DFT results

1. monoclinic FeNbO4 in P2/c, -1% biaxial strain in the (001) plane: mBJ maximum atom-resolved spin moment 4.159 μ_B
2. ScRhGa in Pnma: MACE-MPA-0 (machine-learned potential) mean atomic volume 17.3 Å³/atom